ordered Mg$_{0.75}$Zn$_{0.25}$Se (#221) was studied in PET-OMat-S (machine-learned potential), where its cell volume per atom equals 20.6 Å^3/atom.
Within vdW-DF-C09, VOClBr (#44) is found to have an E$_{f}$ of -1.86 eV per atom.
Within r²SCAN, the chalcopyrite zinc silicon phosphide (110) surface (5.7 Å thick) is found to have an E$_{surf}$ of 1.01 J m⁻².
Within AM05, a neutral Al vacancy (next to 8 Al and 4 Ni) in NiAl$_{3}$ (nickel trialuminide) (#65) (supercell of 32 atoms) is found to have a D(E) averaged from about 0.4 eV below to about 0.4 eV above E$_{F}$ of 0.400 states/eV per atom.
A neutral Ti vacancy (site 1 of 2) in CuFeTi$_{2}$O$_{6}$ (#146) (40-atom cell, μ$_{i}$ = μ$_{i}$(pure element)) was studied in r²SCAN (remark: doubtful: it includes the strain energy of another functional's geometry), where its formation energy E$_{f}$ equals 7.83 eV.
Within SevenNet-l3i5 (machine-learned potential), a neutral Al vacancy (next to 6 Al and 4 Ni) in Rh$_{2}$Ni$_{3}$Al$_{10}$ (#123) (30-atom cell, μ$_{i}$ = μ$_{i}$(pure element)) is found to have a formation energy E$_{f}$ of 1.30 eV.
Within r²SCAN, the half-Heusler YNiBi (110) surface (11.3 Å thick) is found to have an E$_{surf}$ of 1.21 J m⁻².
A sheet of Si$_{5}$GeAs$_{3}$P$_{3}$ was studied in GGA-PBE, where its average nearest-neighbor distance ⟨d$_{NN}$⟩ equals 2.336 Å, its geometric thickness (center to center of the outermost atoms) equals 4.854 Å, its a equals 3.636 Å, its unit cell dimension b equals 21.07 Å, its average distance from Ge to its 4 nearest neighbors equals 2.380 Å and its average distance from Si to its 4 nearest neighbors equals 2.365 Å.
A neutral S vacancy (next to 2 Sn and 1 Ti) in TiSn$_{3}$S$_{4}$Te$_{4}$ (#160) (supercell of 24 atoms) was studied in GGA-PBEsol, where its D(E) averaged from about 0.4 eV below to about 0.4 eV above E$_{F}$ equals 0.362 states/eV per atom.
Cl substituting for S (next to 3 Cd and 1 Hg) in Cd$_{2}$HgS$_{2}$Te (#156) (1/8 substitution) was studied in GGA-PBEsol, where its ΔE$_{sub}$ equals 0.22 eV.
The (001) surface of SrI2 (Pnma) (17.0 Å film) was studied in PBE0@PBE, where its theoretical bandgap energy equals 4.62 eV.
A sheet of Cd2PbBr6 was studied in HSE06@PBE, where its theoretical bandgap energy equals 4.23 eV.
Within GGA-PBE, a sheet of Al2Cl5F is found to have a largest normal-mode wavenumber at the simulation cell's Brillouin-zone center of 522.6 cm-1.
Within GGA-PBEsol, a neutral Te vacancy in a sheet of ordered PtSe$_{1.5}$Te$_{0.5}$ (supercell of 24 atoms) is found to have a geometric thickness (center to center of the outermost atoms) of 7.630 Å, an average outward relaxation of the first-neighbor shell around the defect of -0.008 Å and a largest host-atom relaxation distance of 0.143 Å.
A neutral Cl interstitial in alpha-CsCl (Pm-3m) (32-atom cell) was studied in GGA-PBEsol, where its net μ$_{spin}$ per cell equals 1 μ_B and its max. atomic spin moment m$_{s}$ equals 0.368 μ_B.
The (10-10) surface of SiGe (P63mc) (6.8 Å film, hydrogen-capped) was studied in GGA-PBEsol, where its theoretical direct gap E$_{g}$,dir equals 0.944 eV.
As measured, MoN (phase not stated) has a formation enthalpy of -70 kJ/mol. WC-type MoN (P-6m2) was studied in GGA-PBEsol (remark: doubtful: it includes the strain energy of another functional's geometry), where its E$_{f}$ equals -0.53 eV per atom.
the ordered Hf$_{0.5}$Ti$_{0.5}$C (10-10) surface (#166) (3.7 Å thick) was studied in GGA-PBEsol, where its theoretical direct gap E$_{g}$,dir equals 0.484 eV.
Within PET-OMat-S (machine-learned potential), ordered In$_{0.5}$Ga$_{0.5}$N (#115) is found to have a largest normal-mode wavenumber at the simulation cell's Brillouin-zone center of 588.5 cm-1 and an E$_{mix}$ (ref. InN and GaN, both F-43m) of 46.76 meV atom⁻¹.
AlB$_{3}$N$_{4}$ (#8) was studied in PET-MAD-S 1.6+D3(BJ) (machine-learned potential), where its cell volume per atom equals 7.0 Å^3/atom.
Gd$_{3}$Sc$_{4}$InO$_{12}$ (#156) was studied in GGA-PBE, where its cell volume per atom equals 12.6 Å^3/atom.
Within PBE+D3(BJ), a sheet of BiSbSe2Te (R3m) (3 layers) is found to have an EA of 4.76 eV.
Within PBE0@PBE, the (010) surface of MgBe3O4 (Cm) (7.1 Å film) is found to have an EA of 1.29 eV.
the monoclinic sodium hydroxide (010) surface (8.4 Å thick) was studied in SCAN, where its ionization potential equals 4.48 eV.
the GaAl$_{2}$PAs$_{2}$ (11-20) surface (#156) (5.9 Å thick) was studied in DFT-LDA (remark: doubtful: it includes the strain energy of another functional's geometry), where its E$_{surf}$ equals 0.97 J m⁻².
Within PET-OMat-S (machine-learned potential), a neutral Ge vacancy (next to 4 Si) in ordered Sn$_{0.125}$Ge$_{0.625}$Si$_{0.25}$ (#156) (32-atom cell, μ$_{i}$ = μ$_{i}$(pure element)) is found to have a formation energy E$_{f}$ of 2.52 eV.
The (11-20) surface plane of TlBiTe$_{2}$ (thallium bismuth telluride) (#166) (11.2 Å thick) was studied in PET-OMat-S (machine-learned potential), where its E$_{surf}$ equals 0.33 J m⁻².
Within GGA-PBE, a neutral Sn vacancy in ordered Sn$_{0.125}$Si$_{0.375}$Ge$_{0.5}$ (#38) (32-atom cell, μ$_{i}$ = μ$_{i}$(pure element)) (remark: doubtful: it includes the strain energy of another functional's geometry) is found to have a formation energy E$_{f}$ of 1.15 eV.
HfNbS4 (P2/m) was studied in PBE+D3(BJ), where its a equals 5.725 Å, its unit cell dimension b equals 3.440 Å, its c lattice constant equals 5.995 Å, its density equals 5.621 g/cm^3, its average nearest-neighbor distance ⟨d$_{NN}$⟩ equals 2.484 Å and its conventional-cell β equals 90.16 °.
The (100) surface of β-Ga2O3 (C2/m) (17.9 Å film) was studied in PBE0@PBE, where its ionization potential equals 8.78 eV.
Within GGA-PBEsol, the (010) surface of CoNi2Al3 (P21/m) (6.0 Å film) is found to have an E$_{surf}$ of 1.95 J m⁻².
The (11-20) surface of CaZrSb2 (R-3m) (8.4 Å film) was studied in PBE+rVV10L (remark: doubtful: it includes the strain energy of another functional's geometry), where its E$_{surf}$ equals 0.94 J m⁻².